rutile SnO2 in P42/mnm, Zn on Sn's site, charge +2, spin 2, about C2v symmetry, nucleus: Sn with 6 O at 2.06 to 2.10 Å, 4.24 Å from the atom with the most spin, mean of 4 alike by HSE06 (remark: a lower, rearranged state exists; the isotropic part lacks core polarization) => Fermi contact term of the ¹¹⁹Sn hyperfine interaction 5.83 MHz, ¹¹⁹Sn dipolar hyperfine coupling T (A∥ = a_iso + 2T) -0.30 MHz